DFT results

DFT-PBEsol predicts that cubic Mn3Ge [Pm-3n] has a ΔHf of -0.1 eV/atom.